Sc2RuAu in P42/mmc was studied in DFT-PBEsol (remark: doubtful), where its energy relative to the Fm-3m order equals -39.00 meV/atom. MnFe3 in Pmma was studied in DFT-HSE06 (remark: doubtful: it includes the strain energy of another functional's geometry), where its energy relative to the Fm-3m order equals -4.571 meV/atom. Within MACE-MPA-0 (machine-learned potential), Sr2HfNiO6 in P4/mmm (P4/mmm atomic arrangement with 33% mixed pairs) is found to have an energy relative to the Fm-3m order of -1.268 meV/atom. Within DFT-PBEsol, MgZrNi2 in P42/mmc (remark: doubtful) is found to have an energy relative to the Fm-3m order of 57.31 meV/atom. ZnMoF6 in P4/mmm (P4/mmm atomic arrangement with 67% mixed pairs) was studied in PET-OMat-S (machine-learned potential), where its energy relative to the Fm-3m order equals 38.93 meV/atom. ScCu2Zn in Pm-3m was studied in DFT (LDA) (remark: doubtful: it includes the strain energy of another functional's geometry), where its energy relative to the Fm-3m order equals 71.08 meV/atom. Within DFT-HSE06, Cs2NaScCl6 in P4/mmm (P4/mmm atomic arrangement with 33% mixed pairs) is found to have an energy relative to the Fm-3m order of 94.43 meV/atom. Within LAK, ordered Ca3Sn0.5Si0.5O in P4/mmm (P4/mmm atomic arrangement with 33% mixed pairs) (remark: doubtful: it includes the strain energy of another functional's geometry) is found to have an energy relative to the Fm-3m order of -6.006 meV/atom. Within WC, Sr2AgBi in P4/mmm (P4/mmm atomic arrangement with 67% mixed pairs) (remark: doubtful: it includes the strain energy of another functional's geometry) is found to have an energy relative to the Fm-3m order of 60.76 meV/atom. Within PET-OMat-S (machine-learned potential), AgSbH6 in P4/mmm (P4/mmm order with 67% unlike pairs) is found to have an energy relative to the Fm-3m order of 38.49 meV/atom. Ba2MgWO6 in P4/mmm (P4/mmm atomic arrangement with 33% mixed pairs) was studied in DFT-r2SCAN, where its energy relative to the Fm-3m order equals 208.3 meV/atom. Within PET-OMat-S (machine-learned potential), ordered Sr3Al0.5Ga0.5O in P4/mmm (P4/mmm atomic arrangement with 33% mixed pairs) is found to have an energy relative to the Fm-3m order of 0.055 meV/atom.